DD-r²SCAN run on Si, complex of Ga at a substitutional site and Ga at a substitutional site, total magnetic moment 1 μB for q = -1 and 0 μB for q = -2 (remark: the pair isn't bound at some charges; from an extrapolated curve; such barriers missed their lab check, and real ones can be far lower) finished: classical hole capture barrier at charge -2 from the configuration coordinate diagram = 1.10 eV
ωB97M-V//ωB97X-D3(BJ) run on gas-phase dissociation NbF5(NMe3)⁻ → NbF4(NMe3) + F⁻ (remark: not checked against measurements) finished: dissociation energy D_0 = 3.43 eV
LAK on r²SCAN geometries run on non-crystalline In-Zn oxide of metal composition In:Zn = 1:3, metal with a share of the trapped electrons at interstitial H (charge -1; with two electrons trapped on metals) (remark: such values missed their lab check; a learned potential made the glass; most sites may ionize in a larger cell; some sites include a lasting rearrangement of the glass; most sites are probably less stable than at charge +1) finished: site-averaged magnitude of the ⁶⁷Zn NMR quadrupolar coupling C_Q (20 such Zn sites) = 23.1 MHz, unsigned ⁶⁷Zn QCC (C_Q), min. over 20 Zn sites = 11.0 MHz, maximum magnitude of the ⁶⁷Zn quadrupolar coupling constant C_Q over 20 sites where that atom is Zn = 44.5 MHz, spread (1 s.d.) in the absolute value of the nuclear quadrupole coupling constant C_Q of ⁶⁷Zn among 20 sites where the atom is zinc = 8.8 MHz
r²SCAN run on substitutional W (Si site) at the (011) twin boundary of NiSi in the MnP structure, 1.51 solutes per nm² of boundary (remark: the solute changed the boundary's structure) finished: smallest distance between an tungsten atom and any nickel atom = 2.42 Å, smallest distance between an tungsten atom and any silicon atom = 2.61 Å, W solute Bader net charge = 0.76 e, additional expansion perpendicular to the boundary plane vs. the clean boundary = 0.15 Å
LAK on r²SCAN geometries run on amorphous In-Ga-Zn oxide (In:Ga:Zn = 2:1:1), Ga atom (bonded to 4 O at 1.81 to 1.86 Å), defect-free, quenched sample 8 (remark: such values missed their lab check; a learned potential made the glass) finished: ⁷¹Ga C_Q = 19.9 MHz
binary-encounter-Bethe (BEB) theory on G0W0 levels//ωB97X-D3(BJ) run on gaseous GeH2I2, name: diiodogermane (remark: not checked against measurements) finished: electron-impact TICS at 10 eV = 0.0536 Å², electron-impact TICS at 12 eV = 1.61 Å², electron-impact TICS at 15 eV = 4.62 Å², electron-impact TICS at 20 eV = 8.62 Å², electron-impact TICS at 30 eV = 13.2 Å², electron-impact TICS at 50 eV = 15.5 Å²
GGA-PBEsol run on B1-MgO/B1-ZnO (110) superlattice, 2 and 2 cation planes in turn, stress-free, space group Pmmn, pseudocubic axes a ≤ b, single domain at 0 K and fixed strain (remark: not checked against measurements; r2SCAN+rVV10 misses the rise in permittivity seen in real (Be,Mg)O films) finished: average static dielectric constant = 16.3, ε_⊥(ω = 0) normal to the layers = 14.9, static dielectric constant along a = 16.5, total (electronic + ionic) dielectric constant along b = 16.5, zero-frequency relative permittivity for E ∥ c = 16.0
LAK with a full core hole on r²SCAN geometries run on amorphous In-Ga-Zn oxide (In:Ga:Zn = 1:2:1), O atom (neighbours Ga at 1.83 Å (which has 4 O), Zn at 1.97 Å (5 O), In at 2.05 Å (5 O); 3.6 Å from the defect) at an O vacancy (charge 0; the missing O was bonded to 2 Ga and 2 Zn; nearest metals Ga at 1.3 Å, Zn at 1.8 Å, Zn at 2.0 Å, Ga at 2.4 Å and Ga at 3.2 Å), 1 eV broadening, energy scale calibrated to ZnO's measured peak (remark: not checked against measurements; a learned potential made the glass; includes a lasting rearrangement of the glass) finished: O K-edge XAS peak cross-section (1st of 4 peaks) = 1.09 Mb, maximum cross-section σ_max of O K-edge absorption peak 2 of 4 = 0.90 Mb, O K-edge absorption cross section at the 3rd of 4 peaks = 0.48 Mb, photoabsorption cross-section σ at O K-edge peak 4 of 4 = 0.38 Mb
r²SCAN run on non-crystalline Ga-Zn oxide of metal composition Ga:Zn = 1:5, Ga atom (bonded to 4 O; 3.85 Å from the defect) at interstitial H (charge +1; as a hydroxyl; nearest metals Zn at 2.4 Å, Zn at 2.4 Å, Zn at 2.5 Å, Zn at 2.5 Å and Zn at 2.7 Å) (remark: not checked against measurements; a learned potential made the glass; without the cell's charged background, about 0.2 eV higher per unit of positive charge; with the core hole its sign may differ) finished: initial-state chemical shift of the Ga 1s binding energy from its mean in the defect-free film = -0.15 eV, Ga 1s BE shift (initial state only, same atom, defective minus pristine) = 0.06 eV
binary-encounter-Bethe (BEB) theory on Hartree-Fock orbitals with an ωB97M-V threshold run on gaseous Pt(OH)(Me-amd), name: (N,N'-dimethylacetamidinato)(hydroxo)platinum (remark: not checked against measurements) finished: electron-impact TICS at 8 eV = 0.0394 Å², electron-impact TICS at 10 eV = 0.454 Å², electron-impact TICS at 12 eV = 1.26 Å², electron-impact TICS at 15 eV = 3.09 Å², electron-impact TICS at 20 eV = 7.23 Å², electron-impact TICS at 30 eV = 13.9 Å²
r²SCAN on HSE06 geometries run on zircon-type ZrSiO4, complex of O-site F and an O vacancy defect, charge -2, spin 1/2, about Cs symmetry, nucleus: Zr with 7 O at 2.23 to 2.79 Å and 1 Si at 2.52 Å, with the most spin (remark: not checked against measurements) finished: quadrupole interaction constant eQV_zz/h for zirconium-91 = 13.7 MHz
TASK run on SiO2 on fully strained Si0.5Ge0.5(001) (a_∥ = a_Si), Si dangling bond (backed by two Si and one Ge, a centre of the Pb family) with added F near the interface, in the Si0.5Ge0.5, 0.9 Å away from interface 1 (remark: one site in one model; shallow levels aren't counted; a lower structure may be missing) finished: lowest-energy charge state over the entire Si0.5Ge0.5 bandgap = 0.00 e
r²SCAN+rVV10 run on Pd_3 cluster on the bare CoSi2(111) surface, Si-Co-Si trilayer termination, energetically preferred flat adsorption geometry finished: closest Pd···Pd contact within the cluster = 2.80 Å, min. distance to a surface silicon atom = 2.39 Å, Bader net charge on the supported cluster (positive = electron-deficient) = -1.08 e, cluster net spin magnetic moment from Hirshfeld analysis = 0.0 μ_B, adhesion energy from a single-point free-cluster reference at the supported geometry (positive if bound) = 12.17 eV
r²SCAN ΔSCF on r²SCAN+rVV10 geometries run on fluorinated monoclinic HfO2(001), with 7.6 bridging F per nm², O atom (bonded to H and C, and to Hf of the surface; donating an H bond to O) of intact adsorbed iPrOH, coverage 0.95 per nm² (remark: its lab check passed, but had no case like this; one of several forms of this termination; the surface is metastable, as it has a lower form) finished: E_B(O 1s) (adsorbate-free surface E_vac = 0, calibrated to one experimental line) = 538.87 eV, E_B(O 1s) − E_B(substrate O 1s) = 2.43 eV, O 1s CLS in the initial-state approximation, relative to the substrate peak = 1.11 eV, final-state term of ΔE_B(O 1s) relative to the substrate peak = 1.32 eV
PBEsol on HSE06 geometries run on h-BN in P63/mmc, Mg on B's site next to Mg on B's site, at the measured lattice, charge -1, spin 1/2, about C1 symmetry (remark: this charge is never the stable one) finished: total spin population on the B atoms = 0.03 electrons, total spin population on the Mg atoms = 0.01 electrons, total spin population on the N atoms = 0.96 electrons
harmonic transition-state theory on RPBE//rev-vdW-DF2 run on elementary step CH3CH(CH3)OH(ad) → CH3CH(CH3)O(ad) + H(ad) on acac-modified Mo(110) (ligand density 2.3 nm⁻²), 1.75 nm² cell, acac: acetylacetonate (remark: the layer has a lower arrangement that the search missed; any barrier to entering the layer is left out; may be too fast, as any rise to the separated fragments isn't counted) finished: log10 of the reactive sticking probability at 300 °C, assuming no blocking by the layer = -12.2